First-principles data

Formula; Space group; Case; Theory; Remark; Density of states within about 0.4 eV of the Fermi energy [states/eV per atom]
Ge5Sn; I-4m2; -; DFT (PBEsol); doubtful; 0.080
Pt2NiCuAl4; C2; Ga substituting for Pt (next to 8 Al, 2 Cu, 1 Ni and 3 Pt), 1 in 8; DFT (PBE); -; 0.298